Calculated properties

When a vanadium-for-Si substitution neighboring a Mg-for-Si substitution in 4H-SiC (P6₃mc) (4H polytype, charge +1, spin 1, on the hexagonal site of Si and the quasi-cubic site of Si, about Cs symmetry, nucleus: Si with 4 C at 1.86 to 1.89 Å, 1.86 Å from the atom with the most spin, mean of 2 alike) is calculated with PBEsol on HSE06 geometries (remark: the isotropic part lacks core polarization), the isotropic ²⁹Si hyperfine coupling a is 6.86 MHz and the axial ²⁹Si hyperfine coupling b (A∥ = a + 2b) is -0.57 MHz.
When the clean Ir(111) surface after uptake of 11.8 H atoms/nm² (0.76 nm² slab cell) is calculated with r2SCAN+rVV10, the mean H-Ir bond length (added H bonded to 1 Ir) is 1.584 Å.
We ran HSE06-D3(BJ)//r2SCAN+rVV10 with a CCSD(T) cluster correction on the reaction O-Sn(NMe2)3* + H2 → O-SnH(NMe2)2* + HNMe2 (co-reactant's ligand exchange; following O-H* + Sn(NMe2)4 → O-Sn(NMe2)3* + HNMe2; the grafted Sn is bonded to one O of the surface) on α-cristobalite SiO₂(101) at a hydroxyl coverage of 4.9 nm⁻² (one OH per silanol Si) (A_cell = 1.63 nm²) (remark: r2SCAN+rVV10 missed its lab check on barriers) and found that its activation barrier (from the adsorbed state) is 1.03 eV, its transition-state energy (relative to the separated reactants) is 0.91 eV, its reverse barrier (from the adsorbed products) is 1.42 eV and its overall barrier (largest rise from any state to a later one, desorption included) is 1.03 eV.
When the dication [Ti(C₆H₅O)(OH)(H₂O)₄]²⁺ in water (octahedral, singlet, ligand bound by 1 phenolic O; ligand, in any protonation state: phenolate) is calculated with B3LYP-D4/C-PCM with no outer waters, the bond length from Ti to the ligand's phenolic O is 1.763 Å, the bond length from Ti to hydroxide is 1.789 Å, the shortest bond length from Ti to water is 2.075 Å and the longest bond length from Ti to water is 2.146 Å.
When BaZrO₃ perovskite with 2 H_i and 1 V_Ba per 8 f.u. (lowest-energy ordering among those sampled, stress-free, SG Pmm2, pseudocubic lattice parameters a ≤ b ≤ c, single domain at 0 K under clamped (fixed-strain) conditions) is calculated with DFT-LDA (remark: not checked against measurements), the permittivity between fields of ±1 MV/cm (along a) is 42.2, the polarization induced by 1 MV/cm (along a) is 3.65 μC/cm² and the energy density stored at 1 MV/cm (along a) is 1.81 J/cm³.
When an O atom (bonded to 3 In at 2.06 to 2.13 Å) in amorphous In-Zn oxide (In:Zn = 5:1) (defect-free, quenched sample 7) is calculated with r2SCAN with semicore states (remark: such values missed their lab check; a learned potential made the glass), the quadrupole coupling C_Q of ¹⁷O is 4.87 MHz.
We ran r2SCAN meta-GGA on a Sn-for-Hf substitution neighboring a La-for-Hf substitution (Sn_Hf–La_Hf) in monoclinic HfO₂ (lowest-energy structure taken separately for each charge) (remark: the pair may not be bound; not checked against measurements) and found that its relaxation volume (charge -3, Fermi level at the valence band top) is 35.5 Å³, its relaxation volume (charge -3, Fermi level at the conduction band bottom) is 32.9 Å³, its slope of the formation energy with tensile biaxial strain in the (001) plane (charge -3, Fermi level at the valence band top) is -442 meV/% and its slope of the formation energy with tensile strain under uniaxial stress along [100] (charge -3, Fermi level at the valence band top) is -296 meV/%.
We ran HSE06 on r2SCAN geometries on an O atom (neighbours Ga at 1.85 Å (which has 4 O), Ga at 1.86 Å (4 O), Ga at 1.96 Å (5 O); 3.0 Å from the defect) at an O vacancy (charge +2; the missing O was bonded to 3 Ga; nearest metals Ga at 2.2 Å, Ga at 2.6 Å, Ga at 2.6 Å, Ga at 3.1 Å and Ga at 3.2 Å) in amorphous In-Ga mixed oxide with a molar In-to-Ga ratio of 1:2 (remark: such values missed their lab check; a learned potential made the glass; includes a lasting rearrangement of the glass) and found that its quadrupole coupling C_Q of ¹⁷O is 6.29 MHz and its field-gradient asymmetry η is 0.64.